DFT results

At the rev-vdW-DF2 level, the reaction H2* → 2 H* on Mo(110) precovered with 2.7 CH2CHCH2 per nm² (1.12 nm² cell) (remark: this method missed its lab check on clean surfaces' barriers) shows a forward barrier E$_{a}$,fwd, referenced to the adsorbed reactant of 0.01 eV, an E$_{TS}$ − E(separately adsorbed products) of 1.02 eV, a saddle-point energy with respect to the gaseous reactant of -0.40 eV and a transition-state destabilization relative to the clean surface, both energies referenced to the gas (positive = less stable) of -0.06 eV.
At the optB88-vdW//rev-vdW-DF2 level, the surface reaction CHCHCHC_ads → CCHCHC_ads + H_ads on single-crystal Ru(10-11) (remark: the same calculation in rev-vdW-DF2 missed its lab check) shows a forward barrier E$_{a}$,fwd, referenced to the adsorbed reactant of 0.47 eV.
According to optB88-vdW//rev-vdW-DF2, the reaction Ti(HN(CH3)2)(N(CH3)2)2(NH2)(Cp)* → Ti(N(CH3)2)2(NH2)(Cp)* + HN(CH3)2* on N/Ti-terminated TiN(100) (remark: the same calculation in rev-vdW-DF2 missed its lab check) has a forward barrier E$_{a}$,fwd, referenced to the adsorbed reactant of 0.02 eV.
According to r²SCAN+rVV10//rev-vdW-DF2, the reaction SiCl2F* → SiCl2* + F* on Si-terminated hexagonal MoSi2(10-11) (remark: the same calculation in rev-vdW-DF2 missed its lab check) has a forward barrier E$_{a}$,fwd, referenced to the adsorbed reactant of 0.04 eV.
At the rev-vdW-DF2 level, the surface reaction SiI$_{2}$CH$_{2}$CHCH$_{2}$* → SiICH$_{2}$CHCH$_{2}$* + I* on the Si-terminated IrSi(011) surface (axes b < a < c) (remark: this method missed its lab check; the saddle has no imaginary mode on a rigid slab) shows a forward barrier E$_{a}$,fwd, referenced to the adsorbed reactant of 0.09 eV.
At the r²SCAN+rVV10//rev-vdW-DF2 level, the reaction CH2CHNH2* → CHCHNH2* + H* on Al/Ni-terminated NiAl(110) (remark: the same calculation in rev-vdW-DF2 missed its lab check) shows a forward barrier E$_{a}$,fwd, referenced to the adsorbed reactant of 0.60 eV and a saddle-point energy with respect to the gaseous reactant of -0.50 eV.
At the rev-vdW-DF2 level, the surface reaction SiH$_{2}$CH$_{3}$(ads) → SiHCH$_{3}$(ads) + H(ads) on ScSi(010) with mixed Sc/Si termination (c < a < b) (remark: this method missed its lab check; the program warned about an electronic state) shows a forward barrier E$_{a}$,fwd, referenced to the adsorbed reactant of 0.29 eV.
At the r²SCAN+rVV10//rev-vdW-DF2 level, the reaction TiCl3* → TiCl2* + Cl* on Si-terminated C54-TiSi2(111) precovered with 13.2 Si per nm² (1.36 nm² cell) (remark: the same calculation in rev-vdW-DF2 missed its lab check on clean surfaces' barriers; the search may have missed a lower arrangement of the layer) shows a forward barrier E$_{a}$,fwd, referenced to the adsorbed reactant of 0.92 eV.
At the rev-vdW-DF2 level, the reaction CH2CHCH* → C2H2* + CH2* on Cu(111) (remark: this method missed its lab check) shows a forward barrier E$_{a}$,fwd, referenced to the adsorbed reactant of 1.49 eV.
According to rev-vdW-DF2, the reaction W((CH3)3CN)2(CH3NCH2)(N(CH3)2)* → W((CH3)3CN)2(N(CH3)2)* + CH3NCH2* on W(110) (remark: this method missed its lab check; the barrier may be too low, as DFT didn't follow the whole path; an earlier saddle may be higher) has a forward barrier E$_{a}$,fwd, referenced to the adsorbed reactant of 0.36 eV.
At the optB88-vdW//rev-vdW-DF2 level, the reaction H2* → 2 H* on Pt(111) (remark: the same calculation in rev-vdW-DF2 missed its lab check; the path may rise further; probably too high; it probably has a faster way to split; only an estimate, as no saddle converged) shows a forward barrier E$_{a}$,fwd, referenced to the adsorbed reactant of 0.05 eV and a saddle-point energy with respect to the gaseous reactant of -0.02 eV.
At the rev-vdW-DF2 level, TiHCl$_{3}$(a) → TiCl$_{3}$(a) + H(a) on the Al-terminated (110) face of Al$_{3}$Ti (remark: this method missed its lab check) shows a forward barrier E$_{a}$,fwd, referenced to the adsorbed reactant of 0.76 eV.